DFT results

sodium tungsten fluoride Na2WF6 (P42/mnm, No. 136) by r2SCAN+U => avg. spin mag. moment per W (own + induced) 2 μ_B
LiFeSi2O6 (P21/c) by r2SCAN+U => avg. spin mag. moment per Fe (own + induced) 5 μ_B
protactinium zirconium molybdenum oxide PaZrMoO6 (P-31c, No. 163) by r2SCAN+U => avg. spin mag. moment per Mo (own + induced) 3 μ_B
copper nickel manganese oxide CuNiMnO4 (Imma, No. 74) by r²SCAN => avg. spin mag. moment per Cu (own + induced) 0.71 μ_B, avg. spin mag. moment per Ni (own + induced) 1.77 μ_B, avg. spin mag. moment per Mn (own + induced) 2.91 μ_B